DFT results

| crystal | symmetry | system | theory | remark | result |
|---|---|---|---|---|---|
| trigonal SbVS<sub>4</sub> | P3m1, trigonal | -3% biaxial strain in the (0001) plane | PBE+D3(BJ) | - | unit-cell parameter a 3.364 angstrom; lattice parameter c 11.66 angstrom; ρ 4.374 g/cm^3; average nearest-neighbour interatomic distance 2.473 angstrom; d<sub>min</sub>(Sb–first shell) 2.564 angstrom; longest center-to-vertex distance in the Sb coordination polyhedron 2.565 angstrom |
| monoclinic Ge<sub>3</sub>Hf<sub>3</sub>N<sub>8</sub> | Pm, monoclinic | - | DFT (r2SCAN) | doubtful | directional harmonic mean hole mass ⟨1/m<sub>h</sub>*⟩⁻¹ 2.308 m_0 |